Simulation summary

HISS predicts that carbon on the oxygen site with added hydrogen near the interface of a-HfO2 on a-InGaZn4O7 (3.7 Å into the amorphous InGaZn4O7 from interface 1) (remark: one site in one model; a metastable level in HSE06; includes a wider rearrangement of the stack; the same calculation in HSE06 missed its lab check) has a transition level above valence band of amorphous InGaZn4O7 (+4/+3) of 2.03 eV. TASK gives N on O's site with added H near the interface of amorphous Al2O3 on amorphous InGaZn4O7 (0.3 Å into the amorphous Al2O3 from interface 1) (remark: one site in one model; one charge is only metastable; the glass itself may hold the carrier; the same calculation in HSE06 missed its lab check) a transition level above valence band of amorphous InGaZn4O7 (+2/+1) of -0.20 eV.